DFT results

| Compound | Space group | Theory | Formation energy from the elements [eV/atom] |
|---|---|---|---|
| ordered In0.4Ga0.6Sb0.6As0.4 | R3m, No. 160 | AM05 | -0.14 |
| YbRu2Si2 | I4/mmm, No. 139 | HSE06 | -0.85 |